Within TASK, C in place of O with additional F near the interface of amorphous SiO2 atop amorphous InGaZnO4 in model 2 (2.0 Å into the amorphous InGaZnO4 from interface 1) (remark: one site in one model; the glass itself may hold the carrier; includes a wider rearrangement of the stack; the same calculation in HSE06 missed its lab check) is found to have an E(+3/+1) − EV, with EV of amorphous InGaZnO4 of 1.82 eV.
Within HISS, an O vacancy near the interface of amorphous HfO2 on amorphous InGaZnO4 (2.7 Å into the amorphous InGaZnO4 from interface 1, at a site bonded to 1 Ga + 1 In + 1 Zn) (remark: one site in one model; a metastable level in HSE06; the glass itself may hold the carrier; the same calculation in HSE06 missed its lab check) is found to have an E(+1/0) − EV, with EV of amorphous InGaZnO4 of 3.13 eV.
Within hybrid DFT (HSE06), interstitial O near the interface of amorphous Al2O3 on amorphous InGaZnO4 (5.0 Å into the amorphous Al2O3 from interface 2, bonded to 2 Al + 1 O at charge 0, bonded to 3 Al at charge -2) (remark: one site in one model; a metastable level; not converged with the cell's size; this method missed its lab check) is found to have an E(0/-1) − EV, with EV of amorphous InGaZnO4 of 2.41 eV, a trap level (0/-1) below EC of a-InGaZnO4 of 0.21 eV, an E(0/-1) − EV, with EV of amorphous Al2O3 of 2.11 eV, a trap level (0/-1) below EC of a-Al2O3 of 3.33 eV, an E(-1/-2) − EV, with EV of amorphous InGaZnO4 of 1.86 eV and a trap level (-1/-2) below EC of a-InGaZnO4 of 0.77 eV.